Cs2TiBr6 (Fm-3m) | r2SCAN+rVV10 | magnetic moment 0.00 μB per atom
Zn2GeS4 (I-42m) | r2SCAN meta-GGA | magnetic moment 0.00 μB per atom
chalcopyrite AlCuS$_{2}$ (I-42d, No. 122) | r2SCAN meta-GGA | magnetic moment 0.00 μB per atom
Ba$_{2}$BrSb (R-3m, No. 166) | r2SCAN+rVV10 | magnetic moment 0.00 μB per atom
BrPSr$_{2}$ (R-3m, No. 166) | r2SCAN+rVV10 | magnetic moment 0.00 μB per atom
Br$_{6}$Rb$_{2}$Zr (Fm-3m, No. 225) | r2SCAN+rVV10 | magnetic moment 0.00 μB per atom
chalcopyrite AgGaS$_{2}$ | r2SCAN+rVV10 | magnetic moment 0.00 μB per atom
vacancy-ordered double perovskite Cs2SnCl6 (Fm-3m) | r2SCAN+rVV10 | magnetic moment 0.00 μB per atom
LaRh5Si2 (Immm) | r2SCAN meta-GGA | magnetic moment 0.00 μB per atom
N$_{3}$VZn$_{2}$ (Cmc2$_{1}$, No. 36) | r2SCAN meta-GGA | magnetic moment 0.00 μB per atom
vacancy-ordered double perovskite Br$_{6}$Cs$_{2}$Hf (Fm-3m, No. 225) | r2SCAN+rVV10 | magnetic moment 0.00 μB per atom
BiClSr$_{2}$ (R-3m, No. 166) | r2SCAN+rVV10 | magnetic moment 0.00 μB per atom